Calculated properties

According to r2SCAN, Li2HgSiSe2Te2 (Fmm2) (+3.6% shear, axes [010] and [100]) has a lowest optical phonon at the zone centre (negative if imaginary) of 20.82 cm⁻¹.

According to PET-OMat-S (machine-learned potential), LiLuS2 (R-3m) (remark: without LO-TO splitting) has a highest zone-center phonon of 286 cm⁻¹.

According to PBEsol, lithium indium ditelluride (P-3m1) (uniaxially strained by -1.5% along [11-20]) has a lowest optical phonon at the zone centre (negative if imaginary) of 85.97 cm⁻¹.

At the PBEsol level, InSbO3 (R3m) shows a calculated band gap of 2.70 eV.

According to PET-MAD-S 1.6 (machine-learned potential), ordered Cs0.5Rb0.5In0.5Ga0.5O2 (I-4) has a volume of 18.7 Å³ per atom.

At the PET-OMAD-S (machine-learned potential) level, Mg2BeP2 (P3m1) shows a volume of 17.4 Å³ per atom.

According to WC, CrB-type scandium monosilicide (Cmcm) has a density of states within about 0.2 eV of the Fermi level of 0.537 states/eV per atom and a mean Fermi velocity of 4.184 10⁵ m/s.

At the mBEEF level, ZrWIr6 (P4/mmm) shows a density of states within about 0.2 eV of the Fermi level of 0.352 states/eV per atom.

At the PBEsol level, ErMnIr4 (F-43m) (remark: not the ground state) shows a formation energy of -0.20 eV per atom.

According to rev-vdW-DF2, zirconium disulphide (P6_3mc) ((0001) biaxial strain, ε = -1.5%) has a volume of 22.3 Å³ per atom.

At the HSE06 level, ordered Ga0.2In0.8P0.4As0.6 (Imm2) ((001) biaxial strain, ε = +3%) shows a calculated smallest direct gap of 0.544 eV, an energy relative to the unstrained cell of 13.05 meV/atom and a mean in-plane stress, positive in tension of 2.580 GPa.

According to HSE06, SnSi2Ge3 (I-4m2) (+2% uniaxial strain along [001]) has a calculated smallest direct gap of 0.857 eV.

According to PET-OMat-S (machine-learned potential), Ag2CdSiSeTe3 (Cm) (-3.6% biaxial strain in the (100) plane, other dimensions held) (remark: without LO-TO splitting) has a highest zone-center phonon of 388 cm⁻¹.

At the PBEsol level, VMnIrPt (Pmmm) (remark: doubtful) shows a bulk modulus of 258 GPa.

At the HSE06 level, Hf2Ti3NbN6 (P-6m2) shows a calculated band gap of 0.00 eV.

According to rVV10, W2S3Te (P3m1) (+1% uniaxial strain along [11-20]) (remark: without LO-TO splitting) has a highest zone-center phonon of 398 cm⁻¹.

At the PBEsol level, Na2HfBr2I4 (C2/m) (remark: without LO-TO splitting) shows a highest zone-center phonon of 190 cm⁻¹.

According to LDA, HgPbSe2 (P-4m2) (remark: doubtful: the gap is so narrow that the bands may be crossed or inverted) has a calculated band gap of 0.07 eV.

At the MS2 level, ordered Ba0.75Ca0.25 (Fm-3m) shows a density of states within about 0.2 eV of the Fermi level of 1.644 states/eV per atom.

According to PBEsol, ScTiP2 (I4_1/amd) (lattice parameters set to ScHfP2 values) has a density of states within about 0.2 eV of the Fermi level of 0.474 states/eV per atom.

At the PBEsol level, SrCu2SiSe2Te2 (C2) (remark: doubtful) shows a hole mass (harmonic mean over directions) of 0.999 m_e.

At the vdW-DF3-opt1 level, TaO (R-3m) (at 16 GPa) shows a lowest optical phonon at the zone centre (negative if imaginary) of 242.8 cm⁻¹.

At the PBEsol level, Ga2SiTe (I-42d) shows a bulk modulus of 57 GPa.

According to rev-vdW-DF2, Zr3VC2N2 (P-6m2) has a calculated band gap of 0.00 eV.

According to SevenNet-0 (machine-learned potential), ordered Hf0.5Ti0.5N (P-3m1) has a volume of 10.7 Å³ per atom.

At the HSE06 level, ordered Mo0.5W0.5V2 (F-43m) shows a density of states within about 0.2 eV of the Fermi level of 0.392 states/eV per atom, a shear modulus (Hill average) of 93.80 GPa, a Young's modulus (Hill average) of 250.3 GPa, an elastic constant C11 of 381.9 GPa, an elastic constant C12 of 186.6 GPa and an elastic constant C44 of 91.32 GPa.

According to r2SCAN, Ba2SrO3 (Cmcm) (at 3 GPa) has a volume of 18.6 Å³ per atom.

At the r2SCAN level, TiAuZn4 (P6/mmm) shows a volume of 14.9 Å³ per atom.

At the r2SCAN+rVV10 level, Ir2CoAl4 (R-3m) shows a volume of 14.2 Å³ per atom.

According to r2SCAN, HfNbO4 (I-4m2) (external pressure of 4 GPa) has a volume of 13.3 Å³ per atom.

At the HSE06 level, LaFeCo2 (R-3m) shows a density of states within about 0.2 eV of the Fermi level of 0.522 states/eV per atom, a spin polarisation near the Fermi level of -18.59 % and a largest spin moment on one atom of 3.151 μB.

According to rVV10, BiGa3Te6 (R3m) (lattice parameters set to BiSb3Te6 values) (remark: without LO-TO splitting) has a highest zone-center phonon of 148 cm⁻¹.